formula, space group, system, method, remark, result
tin monosulfide, -, sheet, HSE06@PBE, -, ionization potential 4.66 eV
Al3As3N8, P-6, at 15 GPa, PET-OMAD-S (machine-learned potential), -, volume 11.3 Å³ per atom
TlFeNbO4, P4_322, -, PBE+U, -, largest spin moment on one atom 3.760 μB
AuCu5Sn4Bi2, Cm, -0.75% biaxial strain in the (001) plane, GGA-PBEsol, doubtful, energy relative to the unstrained cell 1.270 meV/atom
C15 yttrium dialuminide, -, -0.5% biaxial strain in the (001) plane, GGA-PBEsol, -, density of states within about 0.2 eV of the Fermi level 0.598 states/eV per atom
MgZn5O6, P-4m2, "+1.5% uniaxial strain along [100], other dimensions held", PBE0@PBE, -, theoretical band gap 3.33 eV
C15 TiCo2, -, -3% uniaxial strain along [001], optB88-vdW, -, density of states at the Fermi level 1.426 states/eV per atom
WVN2, P4/mmm, -, GGA-PBE, doubtful, density of states within about 0.2 eV of the Fermi level 0.761 states/eV per atom; mean Fermi velocity 4.347 10⁵ m/s